crystal & symmetry & case & functional & remark & result \\
\hline
MgAl$_{2}$O$_{4}$ (magnesium aluminum oxide) & Fd-3m & spinel structure, in shear on (111) along [1-10], other stresses relaxed & GGA-PBEsol & past the first instability in r2SCAN & τ$_{true}$ at shear strain γ = 45.5% 16.9 GPa \\
CoAl & Pm-3m & in shear on (123) along [11-1], other stresses relaxed & r²SCAN & run without spin, though a magnetic state lies lower at the highest stress & τ$_{true}$ at shear strain γ = 21% 20.1 GPa; τ$_{true}$ at shear strain γ = 24.5% 20.5 GPa; τ$_{true}$ at shear strain γ = 26.2% 20.3 GPa; τ$_{true}$ at shear strain γ = 28% 19.6 GPa \\
SrF2 & Fm-3m & fluorite-type structure, in shear on (001) along [100], other stresses relaxed & GGA-PBEsol & past the first instability in r2SCAN & τ$_{true}$ at shear strain γ = 28% 8.25 GPa; τ$_{true}$ at shear strain γ = 31.5% 8.86 GPa; τ$_{true}$ at shear strain γ = 35% 9.29 GPa; τ$_{true}$ at shear strain γ = 38.5% 9.52 GPa; τ$_{true}$ at shear strain γ = 42% 9.52 GPa; τ$_{true}$ at shear strain γ = 45.5% 9.34 GPa \\
InP (indium phosphide) & F-43m & ordered alloy formed by replacing 1 out of every 8 In atoms with Sn, neutral In7SnP8 cell of symmetry F-43m, in shear on (111) along [11-2], other stresses relaxed & RPBE & - & τ$_{true}$ at shear strain γ = 42% 3.40 GPa; τ$_{true}$ at shear strain γ = 45.5% 3.41 GPa; τ$_{true}$ at shear strain γ = 47.2% 3.40 GPa; τ$_{true}$ at shear strain γ = 49% 3.24 GPa \\
CoSi$_{2}$ (cobalt silicide) & Fm-3m & fluorite-type structure, in shear on (110) along [1-10], other stresses relaxed & GGA-PBEsol & past the first instability in r2SCAN & τ$_{true}$ at shear strain γ = 42% 26.3 GPa; τ$_{true}$ at shear strain γ = 45.5% 27.7 GPa; τ$_{true}$ at shear strain γ = 49% 28.5 GPa; τ$_{true}$ at shear strain γ = 52.5% 28.1 GPa; τ$_{true}$ at shear strain γ = 56% 26.6 GPa \\
HfSi$_{2}$ (hafnium silicide) & Cmcm & C49 structure, axes c < a < b, in shear on (010) along [001], other stresses relaxed & GGA-PBEsol & - & τ$_{true}$ at shear strain γ = 19.2% 15.2 GPa; τ$_{true}$ at shear strain γ = 20.1% 15.0 GPa; τ$_{true}$ at shear strain γ = 21% 14.5 GPa \\
CuI (copper iodide) & F-43m & in shear on (111) along [-1-12], other stresses relaxed & RPBE & - & τ$_{true}$ at shear strain γ = 21% 2.47 GPa; τ$_{true}$ at shear strain γ = 22.8% 2.60 GPa; τ$_{true}$ at shear strain γ = 23.4% 2.64 GPa; τ$_{true}$ at shear strain γ = 24.5% 2.58 GPa \\
TaSi2 & P6222 & C40 structure, in shear on (0001) along [01-10], other stresses relaxed & r²SCAN & - & τ$_{true}$ at shear strain γ = 1.4% 2.11 GPa; τ$_{true}$ at shear strain γ = 3.5% 5.24 GPa; τ$_{true}$ at shear strain γ = 7% 10.3 GPa; τ$_{true}$ at shear strain γ = 10.5% 14.9 GPa; τ$_{true}$ at shear strain γ = 14% 18.8 GPa; τ$_{true}$ at shear strain γ = 17.5% 21.5 GPa \\
ZnS (zinc sulfide) & P6$_{3}$mc & wurtzite structure, in shear on (0001) along [1-100], other stresses relaxed & GGA-PBEsol & - & τ$_{true}$ at shear strain γ = 21% 4.89 GPa; τ$_{true}$ at shear strain γ = 24.5% 5.26 GPa; τ$_{true}$ at shear strain γ = 28% 5.45 GPa; τ$_{true}$ at shear strain γ = 31.5% 5.41 GPa; τ$_{true}$ at shear strain γ = 35% 4.65 GPa \\
GaN (gallium nitride) & P6$_{3}$mc & ordered alloy formed by replacing 1 out of every 4 Ga atoms with Sc, wurtzite structure, neutral Ga3ScN4 cell of symmetry P3m1, Sc fills whole (0001) planes, in shear on (10-10) along [-12-10], other stresses relaxed & r²SCAN & a metastable form, as the cell has a lower one with no load & τ$_{true}$ at shear strain γ = 1.4% 1.33 GPa; τ$_{true}$ at shear strain γ = 3.5% 3.29 GPa; τ$_{true}$ at shear strain γ = 7% 6.36 GPa; τ$_{true}$ at shear strain γ = 10.5% 9.06 GPa; τ$_{true}$ at shear strain γ = 14% 11.2 GPa; τ$_{true}$ at shear strain γ = 17.5% 12.8 GPa \\
AsB & F-43m & in shear on (001) along [110], other stresses relaxed & GGA-PBEsol & - & τ$_{true}$ at shear strain γ = 21% 26.6 GPa; τ$_{true}$ at shear strain γ = 24.5% 29.1 GPa; τ$_{true}$ at shear strain γ = 28% 30.0 GPa; τ$_{true}$ at shear strain γ = 29.8% 29.8 GPa \\
TaC (tantalum carbide) & Fm-3m & in shear on (111) along [11-2], other stresses relaxed & r²SCAN & past the first instability in r2SCAN & τ$_{true}$ at shear strain γ = 35% 53.7 GPa; τ$_{true}$ at shear strain γ = 38.5% 56.4 GPa; τ$_{true}$ at shear strain γ = 42% 58.0 GPa; τ$_{true}$ at shear strain γ = 45.5% 59.0 GPa; τ$_{true}$ at shear strain γ = 49% 59.3 GPa; τ$_{true}$ at shear strain γ = 52.5% 58.0 GPa \\
ZrAl3 & I4/mmm & D023 structure, in shear on (001) along [010], other stresses relaxed & r²SCAN & - & τ$_{true}$ at shear strain γ = 21% 14.2 GPa; τ$_{true}$ at shear strain γ = 23.4% 14.9 GPa; τ$_{true}$ at shear strain γ = 24.5% 14.9 GPa; τ$_{true}$ at shear strain γ = 24.9% 14.9 GPa \\
HfS$_{2}$ (hafnium sulfide) & P-3m1 & 1T polytype, in shear on (0001) along [2-1-10], other stresses relaxed & rev-vdW-DF2 & the indices depend on the axes' setting, which may be turned 180° about c from the usual one & τ$_{true}$ at shear strain γ = 1.4% 0.15 GPa; τ$_{true}$ at shear strain γ = 3.5% 0.34 GPa; τ$_{true}$ at shear strain γ = 5.2% 0.46 GPa; τ$_{true}$ at shear strain γ = 6.1% 0.50 GPa; τ$_{true}$ at shear strain γ = 7% 0.53 GPa; τ$_{true}$ at shear strain γ = 8.7% 0.55 GPa \\
Ni & Fm-3m & in shear on (110) along [001], other stresses relaxed & r²SCAN & past the first instability in PBEsol & τ$_{true}$ at shear strain γ = 17.5% 22.7 GPa; τ$_{true}$ at shear strain γ = 21% 25.8 GPa; τ$_{true}$ at shear strain γ = 24.5% 28.2 GPa; τ$_{true}$ at shear strain γ = 28% 29.9 GPa; τ$_{true}$ at shear strain γ = 31.5% 30.8 GPa; τ$_{true}$ at shear strain γ = 33.2% 30.5 GPa \\